Calculated properties

1. 4H-SiC(0001), with one OH on each top Si atom, F atom (in F5W; bonded to W; accepting an H bond from O; one of 4 alike) of the adsorbed product of the step O-H* + WF6 → O-WF5* + HF, coverage 1.02 per nm²: r2SCAN+rVV10 (remark: an idealized termination; the product may have lower forms) F–W bond length 1.88 Å, acceptor···H separation in the H bond accepted from O–H 1.71 Å, height above the topmost non-hydrogen atom of the adsorbate-free surface 2.0 Å